Computed values

Compound	Space group	Functional	Remark	Lowest antisite pair formation energy [eV]
rhombohedral Sn2Co3Ti2	R3m	r²SCAN	another defect is cheaper	1.71